Calculated properties

triclinic Sr₄Hf₃TiO₁₂ (strontium hafnium titanium oxide) [P-1], point defect As_{O} (site 5 of 6), 1 in 24; HSE06 (remark: doubtful); theoretical widest gap near the Fermi level 1.774 eV
rhombohedral PtCu₃Al intermetallic [R3m], neutral point defect V_{Cu} (next to 3 Al, 6 Cu and 3 Pt), 35-atom cell; r²SCAN; density of states within about 0.4 eV of the Fermi level 0.381 states/eV per atom
Ba6Pt2Au [P-31m], (10-10) surface, 20.5 Å film; WC; work function 1.1 eV
rhombohedral BaAgZn₂ intermetallic [R3m], (11-20) facet, 9.0 Å film; HISS; theoretical band gap 0.0 eV
cubic Ba₂ScRuO₆ (barium scandium ruthenium oxide) [Fm-3m], point defect La_{Ba}, 1 in 6; optPBE-vdW (remark: not the ground state; doubtful: it includes the strain energy of another functional's geometry); substitution energy -1.5 eV
Cu3Au-type PtNi₃, point defect Rh_{Pt}, 1 in 8; AM05 (remark: doubtful: it includes the strain energy of another functional's geometry); substitution energy 0.4 eV
rhombohedral NiAgCu₃ intermetallic [R3m], (11-20) facet, 6.5 Å film; PBEsol; net moment 0.1 μB per atom
Y4HfC5 [I4/m]; HSE06; theoretical band gap 0.0 eV
monoclinic Ta₄WC₂N₃ [Cm], neutral point defect V_{Ta} (next to 4 C and 2 N), 30-atom cell, from the pure elements; r²SCAN; defect formation energy 5.3 eV
rhombohedral CdI₂ (cadmium iodide) [R-3m], two-dimensional (2D) nanosheet, 4 layers; HISS; ionization potential 7.3 eV
1T-TiS₂, point defect Cd_{Ti}, 1 in 9; HSE06+D3(BJ); theoretical widest gap near the Fermi level 0.337 eV; theoretical gap between filled and empty levels 0.000 eV [measured: undoped TiS2 (P-3m1): band gap = 0.2 eV (approximate, degenerate semiconductor)]
orthorhombic SrMgCu₁₀ intermetallic [Pmmm], neutral point defect V_{Cu} (site 2 of 5), 24-atom cell, from the pure elements; LDA (remark: doubtful: it includes the strain energy of another functional's geometry); defect formation energy 1.5 eV